We ran RPA@r2SCAN on PbB2SeS3 (C2) and found that its formation energy is -0.57 eV per atom.
When cubic PdV3N (Pm-3m) is calculated with DFT-PBEsol, the density is 7.708 g/cm³, the mean distance to the nearest neighbour is 2.106 Å, the lattice constant a is 3.890 Å and the mean distance from the Pd site to its 12 nearest neighbours is 2.751 Å.
We ran DFT-r2SCAN on hexagonal Cu2LaSi3 (P6/mmm) and found that its elastic constant C33 is 225.3 GPa, its elastic constant C44 is 50.54 GPa, its Poisson's ratio (Hill average) is 0.324, its longitudinal speed of sound in a polycrystal is 5.351 km/s, its transverse speed of sound in a polycrystal is 2.732 km/s and its elastic Debye temperature is 361.1 K.
We ran N12-SX on MgTlSb (P4/nmm) and found that its calculated smallest direct gap is 1.157 eV.